Relaxed structures from a DFT study of MoO2Cl2 adsorbed on Ge(111), with one H on each top Ge atom

They can include metastable forms and reference structures, such as a clean host or a free molecule. Learned potentials proposed many of the starting structures, and made any amorphous part.

A slab (Cl2Ge54H18MoO2), relaxed in r2SCAN+rVV10 with the first 27 atoms held:
77
Lattice="11.9997 0 0 -5.9999 10.3921 0 0 0 31" pbc="T T F"
H 0 0 5
H 4 0 5
H 8 0 5
H -2 3.464 5
H 2 3.464 5
H 6 3.464 5
H -4 6.928 5
H 0 6.928 5
H 4 6.928 5
Ge 0 0 6.541
Ge 4 0 6.541
Ge 8 0 6.541
Ge -2 3.464 6.541
Ge 2 3.464 6.541
Ge 6 3.464 6.541
Ge -4 6.928 6.541
Ge 0 6.928 6.541
Ge 4 6.928 6.541
Ge 0 2.309 7.358
Ge 4 2.309 7.358
Ge 8 2.309 7.358
Ge -2 5.773 7.358
Ge 2 5.773 7.358
Ge 6 5.773 7.358
Ge -4 9.237 7.358
Ge 0 9.237 7.358
Ge 4 9.237 7.358
Ge 0.003 2.307 9.794
Ge 4.003 2.307 9.792
Ge 8.001 2.306 9.791
Ge -1.997 5.771 9.794
Ge 2.003 5.771 9.794
Ge 6.003 5.774 9.796
Ge -3.998 9.235 9.796
Ge 0.003 9.235 9.792
Ge 4.006 9.234 9.796
Ge 2.006 1.152 10.609
Ge 6.003 1.151 10.61
Ge 10.002 1.152 10.606
Ge 0.004 4.616 10.612
Ge 4.005 4.615 10.609
Ge 8.004 4.613 10.605
Ge -1.994 8.08 10.609
Ge 2.004 8.081 10.609
Ge 6.006 8.08 10.629
Ge 6.002 1.147 13.049
Ge 2.009 1.152 13.048
Ge 10.004 1.152 13.043
Ge 4.007 4.611 13.047
Ge 8.007 4.61 13.042
Ge -1.99 8.08 13.046
Ge 2.004 8.081 13.047
Ge 0.007 4.614 13.052
Ge 6.012 8.081 13.08
Ge 0.007 0.011 13.833
Ge -1.993 3.458 13.83
Ge 2.009 3.459 13.833
Ge 6.009 3.456 13.83
Ge -3.977 6.913 13.831
Ge 0.008 6.924 13.833
Ge 4.001 6.919 13.827
Ge -1.995 10.385 13.838
Ge 2.007 10.389 13.83
H 8.005 0 15.373
H 0.001 0.063 15.371
H 6.013 3.448 15.372
H 2.014 3.457 15.375
H 10.003 3.454 15.373
H -3.929 6.876 15.368
H 0.011 6.926 15.375
H 3.967 6.897 15.368
H -1.992 10.384 15.379
O -4.662 8.818 17.032
Cl 6.047 5.908 17.502
Cl 4.18 9.152 17.543
Mo 6.13 8.109 17.957
O 6.556 8.333 19.562
